Calculated properties

According to TASK, near-interface oxygen vacancy in a-SiO2/a-InGaZnO4 (layer: amorphous SiO2, distance from interface 1: 1.6 Å, bonded atoms: 2 Si + 1 Zn) (remark: one site in one model; one charge is only metastable; a nearby site is lower; a lower state of another sort isn't counted; the same calculation in HSE06 missed its lab check) has an E_t − E_v (+2/+1), a-InGaZnO4 of 3.67 eV. At the HSE06 hybrid DFT level, N_O point defect close to the interface of amorphous Al2O3 on amorphous InGaZnO4 (d_int = 6.5 Å (in a-InGaZnO4, from interface #1)) (remark: one site in one model; a metastable level; the glass itself may hold the carrier; includes a wider rearrangement of the stack; its depth differs with its charge; this method missed its lab check) shows an E_t − E_v (+2/+1), a-InGaZnO4 of 2.58 eV.